DFT results

In the lab, undoped In2Ge2O7 (C2/m) shows a band gap of 4.43 eV. With GW (G0W0@r2SCAN), we obtain for an Ag-for-In substitution in thortveitite-type In2Ge2O7 (1/6 substitution) (remark: doubtful) a theoretical largest spacing between adjacent energy levels near the Fermi level of 1.977 eV.
With vdW-DF3-opt2, we obtain for CaMg6ZnO8 (space group P4/mmm) a theoretical largest spacing between adjacent energy levels near the Fermi level of 2.674 eV and a theoretical electronic gap between occupied and empty levels of 2.674 eV.
With HSE, we obtain for TiMn2S6 (space group P-3m1) a theoretical largest spacing between adjacent energy levels near the Fermi level of 0.285 eV, a theoretical electronic gap between occupied and empty levels of 0.285 eV and a highest spin magnetic moment among all atomic sites of 3.295 μB.
As measured, LiNbO3 (R3c) has an optical gap of 3.78 eV (single crystal, indirect, non-reduced crystal, optical absorption). Calculations on trigonal LiNbO3 with r2SCAN0 yield a theoretical largest spacing between adjacent energy levels near the Fermi level of 6.115 eV and a theoretical electronic gap between occupied and empty levels of 6.115 eV.
Calculations on a Sb-for-S substitution in SO3 (space group P21/c, no. 14) (x_Sb = 25%) with DD-RSH-CAM (remark: doubtful) yield a theoretical largest spacing between adjacent energy levels near the Fermi level of 6.800 eV.
With MN12-SX, we obtain for a neutral S vacancy (site 6 of 7) in Mo4S7Te (space group P3m1) (36-atom cell) a theoretical largest spacing between adjacent energy levels near the Fermi level of 0.261 eV and a theoretical electronic gap between occupied and empty levels of 0.261 eV.
Calculations on a neutral Ge antisite on the I site (next to 1 Ge and 2 Sr) in a sheet of SrGe2I6 (27-atom host supercell) with GAM (remark: doubtful) yield a theoretical largest spacing between adjacent energy levels near the Fermi level of 0.621 eV.
Calculations on a Se-for-Cl substitution in Na3InCl6 (space group R-3, no. 148) (1/18 substitution) with GGA-PBEsol (remark: doubtful) yield a theoretical largest spacing between adjacent energy levels near the Fermi level of 1.935 eV.
With HSE, we obtain for Lu substituting for Sc in La2ScAlO6 (space group P21/c) (1 in 4) a theoretical largest spacing between adjacent energy levels near the Fermi level of 5.964 eV and a theoretical electronic gap between occupied and empty levels of 5.964 eV.
Calculations on an In-for-Zn substitution (site 2 of 3) in ordered Mg0.5Zn0.5Se (space group P1, no. 1) (1/6 substitution) with r²SCAN yield a theoretical largest spacing between adjacent energy levels near the Fermi level of 1.736 eV and a theoretical electronic gap between occupied and empty levels of 0.000 eV.
With GGA-PBEsol, we obtain for CsCdN3O6 (space group R3, no. 146) a theoretical largest spacing between adjacent energy levels near the Fermi level of 2.320 eV and a theoretical electronic gap between occupied and empty levels of 2.320 eV.
With r²SCAN, we obtain for a Sb-for-Zn substitution (site 1 of 4) in ordered Hg0.2Zn0.8S0.4Te0.6 (space group Cm, no. 8) (1/12 substitution) a theoretical largest spacing between adjacent energy levels near the Fermi level of 0.493 eV and a theoretical electronic gap between occupied and empty levels of 0.000 eV.